{"formula": "dissociation of adsorbed HCOOH into adsorbed HCOO and H on CO-precovered Rh(211) (9.4 CO per nm²)", "case": "A = 1.07 nm²", "xc": "harmonic transition-state theory on RPBE//rev-vdW-DF2", "remark": "the reactant is unbound in this method, so this means little", "log10 of the forward rate constant in s⁻¹ at 200 °C": -1.2, "log10 of the forward rate constant in s⁻¹ at 300 °C": 1.1, "log10 of the forward rate constant in s⁻¹ at 400 °C": 2.7}
{"formula": "Al(CH3)2F adsorbed on the (100) facet of NiAl with Al as the terminating layer", "xc": "detailed balance with unit sticking on RPBE//rev-vdW-DF2", "remark": "the same calculation in rev-vdW-DF2 missed its lab check on binding energies; some starts fell apart, so it may be short-lived", "desorption rate constant at 200 °C, log10(k/s⁻¹)": 5.4, "desorption rate constant at 300 °C, log10(k/s⁻¹)": 7.4, "desorption rate constant at 400 °C, log10(k/s⁻¹)": 8.8}
{"formula": "HfZrO4", "sg": "Pc", "case": "Rh on Hf's site, net spin 1 μB at charge 0 and 0 μB at charge -1", "xc": "HISS", "mass-weighted displacement ΔQ between charge states 0 and -1 [amu^½ Å]": 1.75, "max. atomic displacement, 0/-1 [Å]": 0.18}
{"formula": "hydroxylated α-cristobalite SiO2(101) (single silanols, 4.9 OH/nm²)", "case": "band of the bend of OH bonded to Si (mixed with the Si-O stretch of OH bonded to Si; the higher in wavenumber of 2 such; one mode per cell) at the reacting site before the step O-HfCl3* + iPrOH → O-HfCl2(OiPr)* + HCl (earlier: HfCl4 binds at O-H and loses Cl as HCl), simulation cell of 1.6 nm²", "xc": "rev-vdW-DF2", "remark": "such values missed their lab check in r2SCAN+rVV10", "harmonic frequency [1/cm]": 895}
{"formula": "bare Mo(110)", "case": "band of the up-and-down vibration of H bonded to three Mo (mixed with the in-plane vibration of H bonded to three Mo; the lower in wavenumber of 2 such; one mode per cell) at the reacting site before the step SiH2* → SiH* + H* (earlier: SiH4 dissociates at its bond to H, then the fragment gives H to the face), 1.1 nm² cell", "xc": "r2SCAN+rVV10", "remark": "not checked against measurements", "IR intensity per cell with the field normal to the surface [km/mol]": 0.0}
{"formula": "zinc-blende cadmium sulfide", "sg": "F-43m", "case": "Pb_Cd, each chemical potential set to the energy per atom of the pure element", "xc": "HSE06 hybrid DFT", "remark": "not checked against measurements", "defect formation energy at mid-gap [eV]": 1.21, "equilibrium charge state for a mid-gap Fermi level [e]": 0.00, "formation energy (charge +2, Fermi level at VBM) [eV]": -0.20, "formation energy (charge +1, Fermi level at VBM) [eV]": 0.32, "formation energy (charge 0, Fermi level at VBM) [eV]": 1.21}
{"formula": "amorphous Ni48Al12O40 (a-Ni48Al12O40)", "case": "MQ structure, ferromagnetic initial magnetization", "xc": "GGA-PBEsol", "remark": "its elements have begun to separate, so it may depend on the cell's size; a learned potential made the glass", "estimated proportion of the projected density of states (PDOS) at E_F due to Ni [%]": 92, "estimated proportion of the projected density of states (PDOS) at E_F due to Al [%]": 0.0, "estimated proportion of the projected density of states (PDOS) at E_F due to O [%]": 8}
{"formula": "amorphous GeSe2", "case": "reaction Ge-Se + HCl → Ge-Cl + H-Se of one molecule with one Ge-Se bond, lowest found in a search over such bonds", "xc": "r2SCAN on r2SCAN+rVV10 geometries", "remark": "barely checked against measurements; a learned potential made the glass; probably about 0.2 eV too low, to judge by coupled cluster on molecules", "TS energy (relative to the isolated molecule and bare glass) [eV]": 0.52}